Computed values

| Formula | Space group | System | Method | Result |
|---|---|---|---|---|
| monoclinic Nb3RuTa6 | #11 | - | r2SCAN meta-GGA | bulk modulus B0 206 GPa |
| Lu2Mo3O12 | Pbcn | (100) surface | r2SCAN meta-GGA | adsorption energy of intact H2 (r²SCAN) -0.17 eV |